{"formula": "Ag3Sb", "sg": "Pmmn", "xc": "LDA", "near-Fermi-level density of states (DOS, window half-width ≈ 0.4 eV) [states/eV per atom]": 0.233}
{"formula": "Rb2NbSeBr3Cl2", "sg": "Fmm2", "xc": "PET-MAD-S 1.6 (machine-learned potential)", "max. Γ phonon freq. (computed cell) [1/cm]": 341.9, "mixing enthalpy with respect to I4mm Rb2NbSeCl5 and I4mm Rb2NbSeBr5 [meV atom⁻¹]": -2.928}